{"compound": "CoV2Se4", "space_group": "C2/m", "system": "+2% uniaxial strain along [100]", "method": "r²SCAN", "computed band gap [eV]": 0.00}
{"compound": "Si2GeSn", "space_group": "R3m, No. 160", "method": "SCAN", "remark": "doubtful: so small a gap may close between the k-points", "computed band gap [eV]": 0.09}